## wurtzite GaN [P6$_3$mc, No. 186], substitutional Si impurity at the Ga site, in the growth that favours it most
r2SCAN with HSE06 band edges results
remark: further charges may be stable
defect formation energy at the valence band maximum (q = +1): -2.14 eV
defect formation energy at the valence band maximum (q = 0): 1.03 eV

## Ag2VO2(AsO4) [P-1], As vacancy, in the growth that favours it most
r2SCAN with HSE06 band edges results
remark: further charges may be stable
defect formation energy at the valence band maximum (q = -5): 14.75 eV

## Mg$_3$Se$_2$S [Cc, No. 9], S monovacancy, in the growth that favours it most
r2SCAN+rVV10 with HSE06 band edges results
defect formation energy at the valence band maximum (q = +2): -2.36 eV
defect formation energy at the valence band maximum (q = +1): -0.49 eV
defect formation energy at the valence band maximum (q = 0): 1.46 eV
defect formation energy at the valence band maximum (q = -1): 5.35 eV
defect formation energy at the valence band maximum (q = -2): 9.96 eV

## BaCu$_2$SnS$_4$ [P3$_1$21, No. 152], substitutional Sb impurity at the Sn site, in the growth that favours it most
r2SCAN with HSE06 band edges results
defect formation energy at the valence band maximum (q = +1): -0.04 eV
defect formation energy at the valence band maximum (q = 0): 0.84 eV
defect formation energy at the valence band maximum (q = -1): 1.83 eV

## MgCdSn$_2$As$_4$ [I$\bar{4}$, No. 82], Cd-on-Mg antisite, in the growth that favours it most
r2SCAN+rVV10 with HSE06 band edges results
defect formation energy at the valence band maximum (q = 0): 0.03 eV

## kesterite-type Cu$_2$ZnSnSe$_4$, substitutional F impurity at the Se site, in the growth that favours it most
r2SCAN with HSE06 band edges results
defect formation energy at the valence band maximum (q = -1): 2.06 eV

## SnO [Pmn21], interstitial Sn, in the growth that favours it most
r2SCAN+rVV10 with HSE06 band edges results
remark: further charges may be stable
defect formation energy at the valence band maximum (q = +3): 0.47 eV
defect formation energy at the valence band maximum (q = +2): 0.13 eV
defect formation energy at the valence band maximum (q = +1): 1.20 eV

## ilmenite-type ZnTiO$_3$, substitutional Ce impurity at the Zn site, in the growth that favours it most
r2SCAN with HSE06 band edges results
defect formation energy at the valence band maximum (q = +2): -5.03 eV
defect formation energy at the valence band maximum (q = +1): -2.09 eV
defect formation energy at the valence band maximum (q = 0): 2.47 eV

## Ba$_2$Mg$_3$F$_{10}$ [C2/m, No. 12], substitutional Li impurity at the Mg site, site 4i at 0.32 0 0.98, in the growth that favours it most
r2SCAN with HSE06 band edges results
remark: further charges may be stable
defect formation energy at the valence band maximum (q = 0): 0.43 eV
defect formation energy at the valence band maximum (q = -1): 3.19 eV

## chalcopyrite ZnGeAs$_2$, Zn monovacancy, in the growth that favours it most
r2SCAN with HSE06 band edges results
defect formation energy at the valence band maximum (q = 0): 2.13 eV
defect formation energy at the valence band maximum (q = -1): 2.14 eV
defect formation energy at the valence band maximum (q = -2): 2.20 eV

## half-Heusler NbFeSb, Fe monovacancy, in the growth that favours it most
r2SCAN with HSE06 band edges results
remark: further charges may be stable
defect formation energy at the valence band maximum (q = +2): 0.08 eV
defect formation energy at the valence band maximum (q = +1): 1.33 eV
defect formation energy at the valence band maximum (q = 0): 2.59 eV

## hexagonal WSi2 [P6222], Al on Si's site, in the growth that favours it most
r2SCAN with HSE06 band edges results
remark: Its formation energy is below zero at every Fermi level, so either the crystal takes up this defect in bulk, or a competing phase that would limit it isn't listed
defect formation energy at the valence band maximum (q = 0): -0.41 eV
defect formation energy at the valence band maximum (q = -1): -0.40 eV